First-principles data

r²SCAN run on Al at the bcc Mo Σ9 (114)[1-10] symmetric tilt GB, solute swapped for a Mo atom 2.6 Å from the plane of the boundary, one per 0.84 nm² of boundary area (remark: this method missed its lab check) finished: ΔE_seg (bulk Mo substitutional reference, negative = exothermic segregation) = -0.03 eV